First-principles data

| Compound | Space group | System | Method | Result |
|---|---|---|---|---|
| orthorhombic Rb₂PdOSe | Imm2 | +1.8% shear, axes [010] and [001] | BLYP | E_strain 0.079 meV atom⁻¹; shear stress 0.065 GPa |
| hexagonal Cu₃Sn | P6₃/mmc | +1.5% shear, axes [1-100] and [11-20] | AM05 | E_strain 0.133 meV atom⁻¹; shear stress 0.282 GPa |
| AlVO4 | F-43m | +2% biaxial strain in the (001) plane | r²SCAN | E_strain 3.967 meV atom⁻¹; average of the two in-plane principal stresses (tension taken as positive) 1.525 GPa |
| monoclinic Cu₂HgGeTe₂SSe | Cm | under uniaxial strain of +1.2% in the [001] direction | HSE | E_strain 0.756 meV atom⁻¹; uniaxial stress σ (positive in tension) 0.810 GPa |
| AgInTe2 | I-42m | +1% biaxial strain in the (110) plane | GAM | E_strain 0.536 meV atom⁻¹; average of the two in-plane principal stresses (tension taken as positive) 0.321 GPa |
| rock-salt BaO | Fm-3m | +0.5% biaxial strain in the (001) plane | DFT-LDA | E_strain 0.477 meV atom⁻¹; average of the two in-plane principal stresses (tension taken as positive) 0.856 GPa |
| ScBiSb2Se2Te4 | Pm | +1.5% biaxial strain in the (010) plane | rVV10 | E_strain 2.632 meV atom⁻¹; average of the two in-plane principal stresses (tension taken as positive) 0.843 GPa |
| MgAs2O6 | P-31m | -1.6% uniaxial strain along [11-20] | DFT-LDA | E_strain 2.310 meV atom⁻¹; uniaxial stress σ (positive in tension) -4.572 GPa |